First-principles data

formula	space group	system	functional	remark	surface energy γ [J m⁻²]
IrCoSi$_2$	P2$_1$, no. 4	(001) surface plane, 13.9 Å thick layer	PET-OMat-S (machine-learned potential)	-	1.4
Li2PdH4	I4/mmm	(101) surface, 7.4 Å film	SCAN	doubtful: it includes the strain energy of another functional's geometry	0.3
antifluorite dimagnesium stannide	-	(111) surface plane, 15.6 Å thick layer	SevenNet-l3i5 (machine-learned potential)	-	0.4
KAlTe$_2$	I4/mcm, no. 140	(101) surface plane, 5.3 Å thick layer	PBE+D3	doubtful: it includes the strain energy of another functional's geometry	0.3
niobium monophosphide	I4$_1$md, no. 109	(110) surface plane, 3.5 Å thick layer	TPSS	doubtful: it includes the strain energy of another functional's geometry	2.2
Ba$_2$AgAuBi$_2$	P$\bar{6}$m2, no. 187	(11$\bar{2}$0) surface plane, 7.5 Å thick layer	PBEsol	doubtful: it includes the strain energy of another functional's geometry	0.8
CsCl-type caesium hydride	Pm$\bar{3}$m, no. 221	(110) surface plane, 8.2 Å thick layer	PBEsol	doubtful: it includes the strain energy of another functional's geometry	0.2
gold monosulfide	P6$_3$mc, no. 186	(10$\bar{1}$0) surface plane, 13.2 Å thick layer	PBEsol	-	0.2
InScO$_3$	C2/m, no. 12	(001) surface plane, 6.6 Å thick layer	PBE	-	0.7
B3 zinc monoxide	-	(110) surface plane, 9.8 Å thick layer	PBE	-	0.9
nickel gold aluminum antimonide (Ni2AuAlSb2)	No. 160	(11-20) surface, d_slab = 6.2 Å	LDA	doubtful: it includes the strain energy of another functional's geometry	1.3
Cd$_2$ZnS$_3$	C2, no. 5	(100) surface plane, 12.0 Å thick layer	PBEsol	-	0.5
MnP-type IrSi	Pnma	(001) surface, 12.5 Å film	rVV10	doubtful: it includes the strain energy of another functional's geometry	2.4
BeOs2Si	Fm-3m	(110) surface, 6.1 Å film	MACE-MPA-0 (machine-learned potential)	-	2.3
SnGeSeTe	R3m, no. 160	(11$\bar{2}$0) surface plane, 6.4 Å thick layer	vdW-DF-C09	doubtful: it includes the strain energy of another functional's geometry	0.6
WMoN$_2$	Imm2, no. 44	(100) surface plane, 7.2 Å thick layer	r2SCAN	doubtful: it includes the strain energy of another functional's geometry	2.0
Fe3Co	Immm	(010) surface, 7.9 Å film	PET-OMat-S (machine-learned potential)	-	2.4
gamma''-iron mononitride	-	(110) surface plane, 22.1 Å thick layer	RPBE	doubtful: it includes the strain energy of another functional's geometry	1.6
ScNbSi$_2$	Pmn2$_1$, no. 31	(100) surface plane, 3.7 Å thick layer	MS2	doubtful: it includes the strain energy of another functional's geometry	1.9
scheelite-type lead tungsten oxide	I4$_1$/a, no. 88	(001) surface plane, 6.0 Å thick layer	PBEsol	-	0.3
SnGe2O6	C2/c	(001) surface, 10.6 Å film	r2SCAN	-	1.5
RuIr$_5$	C2/m, no. 12	(100) surface plane, 4.4 Å thick layer	PET-MAD-S 1.6 (machine-learned potential)	-	2.5
chromium(III) tantalate	Pmn2$_1$, no. 31	(100) surface plane, 4.5 Å thick layer	PBEsol	-	1.6
TlGaAlP$_3$	Imm2, no. 44	(010) surface plane, 6.0 Å thick layer	PET-OMAD-S (machine-learned potential)	-	0.8